First-principles data

amorphous InGaZnO4 (cooled at 3 K/ps), 96 O atoms, defect-free, quenched sample 3 by r2SCAN with semicore states (remark: such values missed their lab check; a learned potential made the glass) -> mean absolute C_Q(¹⁷O) (all sites) 3.66 MHz, magnitude of the ¹⁷O quadrupole coupling constant C_Q averaged over the 44 atoms with 3 metal nearest neighbors 4.64 MHz, magnitude of the ¹⁷O quadrupole coupling constant C_Q averaged over the 52 atoms with 4 metal nearest neighbors 2.83 MHz
methylated amorphous SiO2 (a model of SiOCH), with 2.8 Si-CH3 and 1.4 OH per nm², carrying the product of O-H* + RuCpEt(CO)2 → O-RuEt(CO)2* + CpH, reaction RuEt(CO)2* + H2 → RuH(CO)2* + C2H6, 1.45 nm² supercell, gas pressure 10 Pa by transition-state theory on r2SCAN+rVV10 (remark: not checked against measurements; one patch of a glass that a learned potential made; the adsorbed molecule has a nearly broken bond; the slab may have a lower form) -> Arrhenius activation energy referenced to the adsorbed state at 250 °C 0.06 eV, log10 of the prefactor of the reaction from the adsorbed state in s⁻¹ at 250 °C 12.4, log10 of the rate constant from the adsorbed state in s⁻¹ at 250 °C 11.9